Q: What does TASK on r2SCAN+rVV10 geometries give for a short-circuited Mo(110)/Hf0.5Zr0.5O2(001)/Mo(110) capacitor with a polar Pca2_1 film (abrupt single-domain model, ordered alloy of 8 cation layers, bcc Mo coherently strained to the film, cubic fluorite as the polarization reference, 1/2 ML of O added at the top interface (1 ML = one per outermost cation)) (remark: not checked against measurements; such voltages were far off in lab checks, mostly with the wrong sign)?
A: The built-in voltage Vbi (top minus bottom electron barrier, D = 0) is -0.07 V.

Q: What does PBEsol on HSE06 geometries give for a C vacancy (charge 0; 6.9 Å into the 4H-SiC from the interface; nearest its centre are Si at 1.8 Å, Si at 1.8 Å and Si at 1.8 Å) in a stack of SiO2 film on (11-20)-oriented 4H-SiC (remark: atoms' shifts narrowly missed their lab check; one small model of the interface)?
A: The change in Si 2p binding energy on introducing the defect (initial-state model, 4-atom average at 1.8 Å from the defect centre) is 0.18 eV, the mean initial-state C 1s core-electron binding energy shift (ΔCEBE) induced by the defect on 2 atoms lying 2.9 Å from its centre, the lower in value of 2 classes at that radius is 0.42 eV, the initial-state ΔBE(C 1s) due to the defect (single atom, higher ΔBE of 2 site types 2.9 Å from defect center) is 0.46 eV, the change in initial-state C 1s binding energy caused by the defect at one atom 3.0 Å from its centre is 0.43 eV, the change in C 1s binding energy on introducing the defect (initial-state model, 6-atom average at 3.1 Å from the defect centre) is -0.04 eV and the change in initial-state Si 2p binding energy caused by the defect at one atom 3.1 Å from its centre is -0.02 eV.

Task: estimate the harmonic transition-state theory on optB88-vdW//rev-vdW-DF2 result for CH3CH(CH3)OH* → CH3CH(CH2)OH* + H* on Ru(0001) with 3.1 Me-amd per nm² (1.59 nm² cell, Me-amd: N,N'-dimethylacetamidinate) (remark: the same calculation in rev-vdW-DF2 missed its lab check on clean surfaces' barriers; the barrier may be too high, as the path starts above the reactants' lowest state; may be too fast, as any rise to the separated fragments isn't counted).
Answer: log10(k1/s⁻¹), forward step, T = 200 °C -2.1, log10(k1/s⁻¹), forward step, T = 300 °C 0.1, log10(k1/s⁻¹), forward step, T = 400 °C 1.6 and log10 of the reactive sticking probability at 300 °C, assuming no blocking by the layer -11.5

Q: What does HSE06 give for W on Hf's site next to a vacancy of Zr in HfZrO4 [Pc] (polar orthorhombic phase, Hf and Zr in alternate (001) planes, charge -3, spin 1/2, about C1 symmetry, nucleus: Zr with 7 O at 2.03 to 2.26 Å, 3.75 Å from the atom with the most spin) (remark: not checked against measurements; the sign means little, as η is near 1)?
A: The quadrupole interaction constant eQV_zz/h for zirconium-91 is 32.6 MHz and the asymmetry parameter of the electric-field-gradient (EFG) tensor is 0.93.

Q: What does PBEsol ΔSCF on r2SCAN+rVV10 geometries give for an O atom (bonded to C; O-C 1.14 Å; one of 2 alike) of intact adsorbed dicobalt hexacarbonyl tert-butylacetylene on clean β-Si3N4(0001) surface (adsorbed at a surface density of 0.67 × 10¹⁴ per cm²) (remark: its lab check passed, but had no case like this; the surface is metastable, as it has a lower form; partly dissociated, with a bond stretched by over 18%; at best metastable, as a reacted form is lower; a bond of the surface opens; less sure, as electrons probably drifted into a level that the hole pulls down)?
A: The BE(O 1s) relative to E_vac of the surface prior to adsorption (single-line experimental calibration) is 538.88 eV.

Q: What does r2SCAN+rVV10 give for a substrate-free HfO2 film 5 cation layers thick, cut parallel to the (-111) plane of the monoclinic P21/c crystal (HF uptake: 1 per 44 Å² per face) (remark: not checked against measurements)?
A: The effective coordination number in cation layer 1 from the surface, averaged over both faces is 6.2, the effective coordination number in cation layer 2 from the surface, averaged over both faces is 6.8 and the effective coordination number in cation layer 3 from the surface, averaged over both faces is 6.8.

Task: estimate the HSE06 result for Fe on Ga's site next to Zr on Ga's site in beta-Ga2O3 [C2/m] (charge +1, spin 5/2, on the Ga site with 6 O at a mean 2.00 Å and the Ga site with 6 O at a mean 2.00 Å, about C1 symmetry, nucleus: Fe with 6 O at 1.92 to 2.18 Å, part of the defect and with the most spin).
Answer: spin-up minus spin-down electron count in the atom's Voronoi cell 4.304 electrons, local s-channel spin population (PAW-sphere projection) 0.012 electrons, p contribution to the site's PAW-sphere spin magnetisation 0.021 electrons and atomic d spin population ρd (PAW sphere) 4.233 electrons

Task: estimate the B3LYP-D4/C-PCM result for the second intermediate in the aqueous cleavage of the Si-Si bond of SiF3-SiH3 (a cluster model of silicon) by F⁻ with NH4⁺ (3 further explicit waters, etchant at 1 mol/L, its parts already together, associative path; at this point: adduct).
Answer: d(Si–Si) for the bond to the leaving group 2.379 Å, Si–O distance to the incoming group 2.037 Å and bond angle between the newly attached and departing groups 86 degrees

Task: estimate the PBEsol on HSE06 geometries result for Hf on Si's site next to P on Si's site in alpha-quartz SiO2 [P3221] (charge 0, spin 1/2, about C1 symmetry, nucleus: Hf with 5 O at 1.91 to 2.82 Å, part of the defect, 3.17 Å from the atom with the most spin) (remark: this charge is never the stable one; the isotropic part lacks core polarization).
Answer: ¹⁷⁷Hf Fermi contact hyperfine interaction 6.32 MHz and ¹⁷⁷Hf anisotropic hyperfine parameter b (A∥ = a + 2b) 0.28 MHz

Task: estimate the HSE06 result for Ag on Zn's site next to Na on Zn's site in wurtzite ZnO [P63mc] (charge -1, spin 1/2, about Cs symmetry, nucleus: Na with 4 O at 2.17 to 2.25 Å, part of the defect, 2.96 Å from the atom with the most spin) (remark: sensitive to the k-mesh).
Answer: sodium-23 electric quadrupole coupling constant eQV_zz/h 1.60 MHz, asymmetry parameter of the electric-field-gradient (EFG) tensor 0.59, spin-up minus spin-down electron count in the atom's Voronoi cell 0.003 electrons and local s-channel spin population (PAW-sphere projection) -0.001 electrons

Task: estimate the LAK on r2SCAN+rVV10 geometries result for 2H-MoS2 (P63/mmc) with O on 6.25% of the S sites (2.3×10²¹ cm⁻³) (bulk layered crystal, periodic array of neutral dopants, at the undoped r2SCAN+rVV10 lattice, no spin-orbit coupling) (remark: not checked against measurements).
Answer: CB velocity ratio (doped/undoped, corrected for zone folding, at the EF expected for 1 e⁻ per dopant) 0.78, spectral weight retained by the unfolded CB at the energy that one electron per dopant would fill it to 93 %, site-projected CB weight on O (at the filling level for 1 electron/dopant) 1.8 % and pre-doping CB weight on the replaced atom at EF for 1 e⁻ per dopant 1.8 %

Task: estimate the PBEsol result for rutile TiO2 with 4 interstitial H and 1 Ti vacancy in 16 formula units (lowest arrangement found, stress-free, space group P1, the ideal rutile cell's axes a ≤ b, single domain at 0 K and fixed strain) (remark: the same calculation in r2SCAN+rVV10 missed its lab check; the rutile cell can't hold a distortion that may lower it; a very soft mode makes the permittivity uncertain along one axis; functionals disagree over twofold along one direction; the cell is polar, so this may be a frozen ferroelectric's response; undoped rutile TiO2 comes out much too soft).
Answer: smallest eigenvalue of the static dielectric tensor 169, principal static dielectric constant ε2 (ε1 ≤ ε2 ≤ ε3) 218 and maximum principal static relative permittivity 550